DFT results

ScMgIn [P-62m] by DFT-r2SCAN => average QTAIM atomic volume of Sc 14.6 Å³, average QTAIM atomic volume of Mg 7.6 Å³, average QTAIM atomic volume of In 46.2 Å³
C6H4N2S2 [P21/c] by r2SCAN+rVV10 => shortest C–H distance 1.08 Å, shortest C–N distance 1.31 Å, dNN(C–C) 1.38 Å, shortest C–S distance 1.72 Å
Fr2VOF4·H2O [C2/c] by DFT-HSE06 => maximum magnitude of the atomic-sphere moment μ(V) 0.73 μ_B
Sc2Pd4Au3 [C2/m] by DFT-r2SCAN => zz component of the Sc electric-field-gradient tensor in its principal axis system 0.59 ×10²¹ V/m², Sc quadrupolar asymmetry parameter ηQ 0.52, Sc NQCC (absolute value) 3.12 MHz, highest-frequency Sc NQR line 0.650 MHz
Ti3Ni20B6 [Fm-3m] by DFT-r2SCAN => L* 81, a* value 3, CIE b* 1, metric chroma C*ab 3
Y4As2TeSe [P2/m] by r2SCAN+rVV10 => modulus of rigidity (G) 49.8 GPa, Young's modulus E 123 GPa, Poisson ratio (ν) 0.24, calculated density 5.81 g/cm³, inverse volume compressibility 78.3 GPa, universal elastic anisotropy index 0.97
PbYbBr4 [P2/m] by r2SCAN+rVV10 => average net Bader charge per Pb atom 1.16 e, average net Bader charge per Yb atom 1.56 e, average net Bader charge per Br atom -0.68 e
C10H15Br2N3Zn [P-1] by r2SCAN+rVV10 => band-gap shift per unit pressure -134 meV/GPa, calculated dE_g/d ln V 1.40 eV, calculated change in the smallest direct energy gap per unit volumetric strain 1.41 eV, inverse volume compressibility 10.5 GPa
Na2Zn3Cl8 [R-3m] by DFT-HSE06 => calculated Eg 5.51 eV
LaPd2ZnAl [P4/nmm] by DFT-r2SCAN => Zn NQCC (absolute value) 5.23 MHz, highest-frequency Zn NQR line 1.57 MHz, zz component of the Al electric-field-gradient tensor in its principal axis system -0.53 ×10²¹ V/m², Al quadrupolar asymmetry parameter ηQ 0.00, Al NQCC (absolute value) 1.88 MHz, highest-frequency Al NQR line 0.564 MHz
Mg2Rh3Ge [P-3m1] by DFT-r2SCAN => stiffness coefficient c11 283 GPa, stiffness coefficient c12 112 GPa, stiffness coefficient c13 102 GPa, stiffness coefficient c33 288 GPa, stiffness coefficient c44 86.9 GPa, stiffness coefficient c14 -2.6 GPa
Hf3AlN [Cmcm] by DFT-r2SCAN => per-atom electron population of the occupied Hf(5d) states 2.9, occupied Hf 5d band centre relative to EF -2.31 eV, per-atom electron population of the occupied Al(3p) states 2.4, occupied Al 3p band centre relative to EF -2.43 eV, per-atom electron population of the occupied N(2p) states 4.1, occupied N 2p band centre relative to EF -5.32 eV